First-principles data

At the hybrid DFT (HSE06) level, S on O's site next to W on Hf's site in monoclinic HfO2 (P21/c) (charge -1, spin 3/2, on the O site with 3 Hf at a mean 2.08 Å, about C1 symmetry, nucleus: W with 5 O at 2.02 to 2.20 Å and 1 S at 2.29 Å, part of the defect and with the most spin) shows a net unpaired spin inside the atomic Voronoi polyhedron of 2.196 electrons, a l = 0 projected spin population in the atom's PAW sphere of 0.122 electrons, a PAW-sphere p spin population of the atom of 0.006 electrons, a d-orbital spin population in the atom's PAW sphere of 2.018 electrons and a f-projected spin magnetization within the atom's PAW sphere of 0.001 electrons. At the DFT (r2SCAN) level, diffusion of the interstitial B along the coincidence interface of Al3Sc(111) with Ti-terminated TiN(111) (1:4 heterointerface supercell, azimuthal angle 0°, misfit strain of -3.4% and -3.4% accommodated in TiN) (remark: this method missed its lab check; an idealized interface) shows an E_seg relative to the same defect in bulk Al3Sc (negative = bound) of -0.46 eV. At the PBEsol on HSE06 geometries level, Cl on O's site next to Li on Ga's site in β-Ga2O3 (C2/m) (charge +1, spin 1, on the Ga site with 4 O at a mean 1.84 Å and the O site with 3 Ga at a mean 1.91 Å, about Cs symmetry, nucleus: Ga with 6 O at 1.93 to 2.07 Å, 1.99 Å from the atom with the most spin, mean of 2 alike) shows a ⁶⁹Ga quadrupole coupling constant of 12.0 MHz and a net unpaired spin inside the atomic Voronoi polyhedron of -0.005 electrons. According to DFT (r2SCAN), an O atom (bonded to 4 Zn; 2.98 Å from the defect) at an O vacancy (charge +2; the missing O was bonded to 4 Zn; nearest metals Zn at 2.0 Å, Zn at 2.4 Å, Zn at 2.8 Å, Zn at 2.8 Å and Zn at 3.1 Å) in amorphous oxide of In and Zn in the atomic ratio 1:2 (remark: such values missed their lab check; a learned potential made the glass; includes a lasting rearrangement of the glass) has a ¹⁷O QCC (C_Q) of 1.92 MHz and an asymmetry parameter of the nuclear quadrupole interaction of 0.69.